V3AuN in Pm-3m
functional: PBEsol
net magnetic moment: 0.00 μB/atom

Mg2Ni6B in P4/mmm
functional: r²SCAN
volume: 11.2 Å³/atom